First-principles data

formula, case, functional, remark, Si-O distance at the transition state (a bond that the reaction forms) [Å], O-H distance at the transition state (a bond that the reaction forms) [Å], scissile O–H bond length in the transition structure [Å], scissile Si–O bond length in the transition structure [Å], lower bound for the imaginary wavenumber at the transition state [cm⁻¹]
a-SiO₂ (4.1 F/nm²), "etch step (*O)SiF3 + H2O(g) → *OH + SiF3(OH)(g) (H2O breaking the last Si-O back bond; once the site has reacted with 2 HF), surface Si with pre-reaction bonds to F of 1.56, 1.57 and 1.57 Å and to O of 1.60 Å, of which the 1.60 Å one breaks, lateral cell area 1.45 nm²", r²SCAN+rVV10, "one patch of a glass that a learned potential made; one site of one small amorphous model; the surface is metastable, as it has a lower form", 1.74, 1.22, 1.21, 1.92, 942